4H-SiC(11-20) passivated with hydrogen except at the sites involved, reaction F* + H* → HF(g) (recombinative desorption) at two bonded surface atoms (Si-F and C-H), computational cell spanning 1.07 nm^2
functional: r²SCAN+rVV10
ZPE correction to the forward activation energy: -0.08 eV
zero-point energy correction to ΔE, products separated: -0.14 eV

bare GaN(10-10), reaction PH3(g) → PH2* + H* (dissociative adsorption; PH2 goes to the Ga atom and H to the N atom) at two top atoms that face each other across a trough (bare Ga and bare N), 1.32 nm² simulation cell
functional: r²SCAN+rVV10
ZPE(TS) − ZPE(adsorbed state): -0.09 eV
zero-point energy correction to the transition-state energy relative to the separated reactants: 0.01 eV
change in zero-point energy on adsorption, before reaction: 0.09 eV
ZPE(product) − ZPE(separated reactants): 0.13 eV

O-covered Ir(111) (8.8 O atoms per nm² on the terrace), etch step *IrO2 + *O → IrO3(g) (the Ir is an adatom, and takes O from the terrace), in-plane supercell area: 1.02 nm2
functional: r²SCAN+rVV10
remark: its electronic state is in doubt
ΔZPE‡: -0.03 eV

SnF4(001) surface, ligand transfer F* + Ga(CH3)3 → CH3* + GaF(CH3)2, which hands CH3 to a top Sn atom (originally bonded to 6 F), in-plane supercell area: 1.65 nm2
functional: r²SCAN+rVV10
remark: its electronic state is in doubt
ΔE_ZPE for the barrier measured from the adsorbed state: 0.04 eV
ZPVE correction to the adsorption energy before reaction: 0.04 eV

α-cristobalite SiO2(101) with 4.9 single Si-OH groups per nm², reaction O-Fe(C5H5)* + NH3 → O-Fe(NH2)* + CpH (co-reactant's ligand exchange; following O-H* + FeCp2 → O-Fe(C5H5)* + CpH; the grafted Fe is bonded to one O and one OH of the surface), 1.63 nm² simulation cell
functional: r²SCAN+rVV10
ZPE(TS) − ZPE(adsorbed state): -0.16 eV
zero-point energy correction to the transition-state energy relative to the separated reactants: -0.05 eV
change in zero-point energy on adsorption, before reaction: 0.11 eV
ΔZPE of reaction (separated reactants → separated products): 0.01 eV

clean m-ZrO2(-111), ligand transfer O* + SiF4 → O-SiF3* + F*, which hands F to a top Zr atom (originally bonded to 6 O), in-plane supercell area: 1.33 nm2
functional: r²SCAN+rVV10
remark: the saddle covers only a later part of the step
ΔE_ZPE for the barrier measured from the adsorbed state: -0.02 eV
zero-point energy correction to the transition-state energy, relative to the separated reactants: 0.03 eV

rutile-TiO2(110), adsorbate-free, reaction MeOH → OMe* + H* (dissociative adsorption), 1.15 nm² simulation cell
functional: r²SCAN+rVV10
remark: sensitive to the slab's thickness
ZPE(TS) − ZPE(adsorbed state): -0.14 eV
zero-point energy correction to the transition-state energy relative to the separated reactants: -0.06 eV
change in zero-point energy on adsorption, before reaction: 0.08 eV
ZPE(product) − ZPE(separated reactants): 0.03 eV

bare AlSb(110), reaction SiH4(g) → SiH3* + H* (dissociative adsorption; SiH3 goes to the Sb atom and H to the Al atom) at two bonded surface atoms (bare Al and bare Sb), 1.61 nm² simulation cell
functional: r²SCAN+rVV10
ZPE(TS) − ZPE(adsorbed state): -0.03 eV
zero-point energy correction to the transition-state energy relative to the separated reactants: 0.01 eV
change in zero-point energy on adsorption, before reaction: 0.04 eV
ZPE(product) − ZPE(separated reactants): 0.01 eV